{"compound": "RuAsP", "space_group": "Pmn21", "method": "r²SCAN", "magnetic moment [μB per atom]": 0.00}
{"compound": "CrFe2Ge2Sb", "space_group": "Amm2", "method": "r²SCAN", "max. atomic moment [Bohr magnetons]": 2.32, "saturation magnetisation μ_0M_s [T]": 0.77, "absolute spin polarisation at the Fermi level [%]": 10, "energy change from FM to the most stable non-FM ordering [meV per magnetic atom]": 26.4}
{"compound": "Na2BiRuO6", "space_group": "R-3", "method": "r²SCAN", "E_f [eV/atom]": -1.33}
{"compound": "RbNaIrO4", "space_group": "Cm", "method": "r²SCAN", "E_f [eV/atom]": -1.13}
{"compound": "WRe2B3", "space_group": "P-62m", "method": "r²SCAN", "magnetic moment [μB per atom]": 0.00}
{"compound": "Er2Mg3Sb4", "space_group": "P-3m1", "method": "r²SCAN", "volumetric mass density [g/cm³]": 5.72, "energy above the lowest-energy combination of other phases [meV/atom]": 56}
{"compound": "Ba3SrTa2O9", "space_group": "P321", "method": "r²SCAN", "G-modulus [GPa]": 49, "Young's modulus [GPa]": 128}
{"compound": "ScMnNi", "space_group": "Imma", "method": "r²SCAN", "magnetic moment [μB per atom]": 1.00}
{"compound": "CaSnF6", "space_group": "R-3", "method": "r²SCAN+U", "magnetic moment [μB per atom]": 0.00}
{"compound": "Ta4Cu3Al3Si2", "space_group": "Pm", "method": "PBE", "volumetric mass density [g/cm³]": 10.15, "E_coh [eV/atom]": 5.58, "total DOS at the Fermi energy [per eV per atom]": 0.18}
{"compound": "CaMnZnSb2", "space_group": "P-3m1", "method": "r²SCAN", "volume per atom [Å³ per atom]": 25.9}
{"compound": "Ge2W5As2Te10", "space_group": "P-6m2", "system": "element: As", "method": "r²SCAN+rVV10", "V_zz(As) [10²¹ V/m²]": -4.76, "As quadrupolar asymmetry parameter η_Q": 0.00, "nuclear quadrupole coupling constant (NQCC) of ⁷⁵As [MHz]": 35.8, "zero-field NQR frequency ν_NQR of ⁷⁵As [MHz]": 17.9}
{"compound": "FeSeI", "space_group": "I212121", "method": "r²SCAN+rVV10", "volumetric mass density [g/cm³]": 4.74, "energy above the lowest-energy combination of other phases [meV/atom]": 93, "E_coh [eV/atom]": 3.28}
{"compound": "La2HfO5", "space_group": "C2/c", "system": "spin-unpolarized", "method": "r²SCAN", "volume per atom [Å³ per atom]": 15.2}
{"compound": "Th2VS5", "space_group": "C2/c", "method": "r²SCAN", "volume per atom [Å³ per atom]": 21.7}
{"compound": "cubic Laves phase yttrium dialuminide", "method": "r²SCAN", "E_f [eV/atom]": -0.58, "measured": "formation enthalpy -151 kJ/mol (298 K)"}
{"compound": "Pa2USb2N3", "space_group": "P4/nmm", "method": "r²SCAN", "volumetric mass density [g/cm³]": 10.28, "energy above the lowest-energy combination of other phases [meV/atom]": 47, "E_coh [eV/atom]": 6.21, "total DOS at the Fermi energy [per eV per atom]": 0.16}
{"compound": "NaCoS2", "space_group": "C2/c", "method": "r²SCAN", "volume per atom [Å³ per atom]": 20.5}
{"compound": "AcRhTe", "space_group": "F-43m", "method": "r²SCAN", "volumetric mass density [g/cm³]": 9.16, "energy above the lowest-energy combination of other phases [meV/atom]": 149, "E_coh [eV/atom]": 4.87}
{"compound": "Li4SrAs2", "space_group": "R-3m", "method": "r²SCAN", "magnetic moment [μB per atom]": 0.00}
{"compound": "Cs2HfSe3", "space_group": "Cmcm", "method": "PBE", "E_f [eV/atom]": -1.39}
{"compound": "SrNi5GeP2", "space_group": "Cmcm", "method": "r²SCAN", "E_f [eV/atom]": -0.67}
{"compound": "NiSc7Br12", "space_group": "R-3", "method": "r²SCAN+rVV10", "calculated smallest direct band-gap energy E_g,dir [eV]": 0.39}
{"compound": "CsAgCrTe2", "space_group": "Cccm", "method": "r²SCAN+rVV10", "magnetic moment [μB per atom]": 0.00}
{"compound": "K2MoO4 (potassium orthomolybdate)", "space_group": "C2/m", "method": "r²SCAN", "G-modulus [GPa]": 11, "Young's modulus [GPa]": 29}
{"compound": "Ce2Ni2Cd", "space_group": "P4/mbm", "method": "PBE", "volumetric mass density [g/cm³]": 8.19, "energy above the lowest-energy combination of other phases [meV/atom]": -52, "E_coh [eV/atom]": 4.17, "total DOS at the Fermi energy [per eV per atom]": 1.82}
{"compound": "NdSnSb3", "space_group": "C2/m", "method": "r²SCAN+rVV10", "remark": "4f moments left out", "magnetic moment [μB per atom]": 0.00}
{"compound": "WN2 (tungsten dinitride)", "space_group": "Pmmn", "method": "r²SCAN+rVV10", "magnetic moment [μB per atom]": 0.00}
{"compound": "Y2NiPd3In2", "space_group": "P-4m2", "method": "r²SCAN", "volume per atom [Å³ per atom]": 18.7}
{"compound": "CsAuSe3", "space_group": "C2/c", "method": "vdW-DF3-opt2", "magnetic moment [μB per atom]": 0.00}
{"compound": "MgMnSe2", "space_group": "Pmma", "method": "r²SCAN", "volumetric mass density [g/cm³]": 4.86, "energy above the lowest-energy combination of other phases [meV/atom]": 31, "E_coh [eV/atom]": 3.67}
{"compound": "Rb3IrO2", "space_group": "P42/mnm", "method": "r²SCAN", "volumetric mass density [g/cm³]": 5.21, "energy above the lowest-energy combination of other phases [meV/atom]": 17, "E_coh [eV/atom]": 3.53}